bare TiN(100) slab, reaction Ru(chd)(CO)3 → C9H7O3Ru* + H* (by C-H scission, on the surface's metal atoms; Ru(chd)(CO)3 = tricarbonyl(1,3-cyclohexadiene)ruthenium) at a full inhibitor layer of ethanol (bound by EtOH → C2H5O* + ½ H2; 6.7 per nm²), surface cell area 1.78 nm², p = 10 Pa
functional: transition-state theory on rev-vdW-DF2//r2SCAN+rVV10
remark: not checked against measurements; from a constrained structure, not a true saddle; with estimated vibrations
log10 of the reaction probability per surface collision at 250 °C: -36.9